According to LDA, Ga1 Mg4 Sn5 (No. 123) has a D(E) averaged from about 0.2 eV below to about 0.2 eV above EF of 0.421 states/eV per atom.
At the MACE-MPA-0 (machine-learned potential) level, Ba3TaO6 (C2/m) shows a ΔEf of -2.83 eV/atom.
According to r2SCAN, LaIrSbO6 (P312) (-4.5% biaxial strain in the (0001) plane, other dimensions held) has a D(E) averaged from about 0.2 eV below to about 0.2 eV above EF of 0.518 states/eV per atom, a spin polarization near EF of -99.06 %, a max. atomic spin moment ms of 0.638 μB, an energy relative to the unstrained structure of 78.33 meV atom⁻¹ and a mean biaxial stress (tension positive) of -21.26 GPa.
At the LDA level, bcc Ar (Im-3m) shows a volume of 30.7 Å^3/atom.
According to PBEsol, SrMg2Ir4Si4 (I-42m) (at 5 GPa) has a volume of 17.2 Å^3/atom.
According to HSE06, Fe1 La3 O6 (No. 36) has a magnetization M of 0.50 μB/atom.
At the PBEsol level, O4 Sr2 Ta1 (No. 139) (+3% uniaxial deformation along [100], cell otherwise fixed) shows a D(E) averaged from about 0.2 eV below to about 0.2 eV above EF of 0.355 states/eV per atom, an energy relative to the unstrained structure of 10.66 meV atom⁻¹ and a longitudinal stress in uniaxial tension (+) or compression (−) of 7.809 GPa.
According to SevenNet-l3i5 (machine-learned potential), Ca3 Ga3 O14 Sb1 Si2 (No. 150) has a lowest Γ-point phonon frequency excluding acoustic modes (imaginary reported as negative) of 36.16 cm-1.
At the r2SCAN level, Bi2 Ru1 (No. 12) shows a lowest Γ-point phonon frequency excluding acoustic modes (imaginary reported as negative) of 57.77 cm-1.
At the LDA level, Cu7Sn3 (C2/m) (-1.5% uniaxial strain along [001]) shows a D(E) averaged from about 0.2 eV below to about 0.2 eV above EF of 0.307 states/eV per atom.
At the HSE06 level, Cd1 Mg1 Te6 Zn4 (No. 156) shows a volume of 30.7 Å^3/atom.
According to MACE-MPA-0 (machine-learned potential), Al1 As5 B2 Ga2 (No. 8) (+1% biaxial strain in (010), no Poisson relaxation) has an energy relative to the unstrained structure of 2.222 meV atom⁻¹ and a mean biaxial stress (tension positive) of 1.783 GPa.
At the LAK level, Cr5 Ta3 (No. 123) shows a D(E) averaged from about 0.2 eV below to about 0.2 eV above EF of 0.598 states/eV per atom.
According to PET-OMat-S (machine-learned potential), Bi1 In2 Se1 (No. 227) has a shear modulus (VRH average) of 8.56 GPa, a Young's modulus (Voigt–Reuss–Hill average) of 24.07 GPa, a maximum phonon frequency at Γ (simulation cell) of 108.2 cm-1, an E − E(C2/m ordering) of 39.93 meV atom⁻¹, a Poisson's ratio (Voigt–Reuss–Hill average) of 0.405 and a polycrystalline longitudinal sound velocity of 2.687 km s⁻¹.
At the r2SCAN level, O8 Ti3 W1 (No. 71) (-1.2% (001) biaxial strain) shows a volume of 10.5 Å^3/atom.
According to r2SCAN, Cd4AtI7 (Cm) (remark: doubtful) has a hole eff. mass (directional harmonic avg.) of 0.796 m_0.
At the mBEEF level, 4H-silver (No. 194) shows a D(E) averaged from about 0.2 eV below to about 0.2 eV above EF of 0.267 states/eV per atom and an average vF of 14.31 10⁵ m/s.
According to HISS, CO2-III (Cmce) has a calculated lowest direct bandgap of 9.777 eV and a hole eff. mass (directional harmonic avg.) of 2.880 m_0.
At the PBEsol level, Fe1 Pt9 W2 (No. 123) shows a D(E) averaged from about 0.4 eV below to about 0.4 eV above EF of 1.050 states/eV per atom, a spin polarization near EF of -36.13 %, a shear modulus (VRH average) of 103.0 GPa, a Young's modulus (Voigt–Reuss–Hill average) of 275.7 GPa, a second-order elastic constant C11 of 385.6 GPa and a second-order elastic constant C12 of 232.4 GPa.
At the PBEsol level, Cd4 O1 S3 (No. 31) (under uniaxial strain of +1.5% in the [100] direction) shows a hole eff. mass (directional harmonic avg.) of 0.277 m_0, an energy relative to the unstrained structure of 0.732 meV atom⁻¹ and a longitudinal stress in uniaxial tension (+) or compression (−) of 0.711 GPa.
At the r2SCAN level, H-type lanthanum disilicate shows a maximum first-shell O–neighbour separation r_max of 1.669 angstrom.
At the GFN1-xTB (tight binding) level, ordered NbW0.5Mo0.5Se4 (No. 25) (remark: doubtful: it relaxed to a cell whose proportions differ from the given one's by over 8%) shows a D(E) averaged from about 0.4 eV below to about 0.4 eV above EF of 0.574 states/eV per atom.
According to PET-OMat-S (machine-learned potential), ordered Hf0.5Ti0.5Cr2 (No. 51) (under uniaxial strain of -3% in the [100] direction) has a volume of 14.0 Å^3/atom.
At the PBEsol level, Ga1 Nb3 Rh1 V3 (No. 146) shows a ΔEf of -0.24 eV/atom.